CF₄ on clean NiSi(010) (Pnma setting, b the shortest axis), molecularly adsorbed at 0.89 per nm² by r2SCAN+rVV10 (remark: the thin slab distorts; the surface is metastable, as it has a lower form) -> closest-contact distance between adsorbate F and surface Ni atoms not bonded to each other 3.05 Å, largest change in d(C–F) from the free to the adsorbed molecule -0.003 Å